First-principles data

With DFT-HSE06, we obtain for Cs₃MnO₄ (space group I4̄2m) (remark: doubtful: two programs disagree under PBEsol) a formation energy from the elements of -1.52 eV atom⁻¹.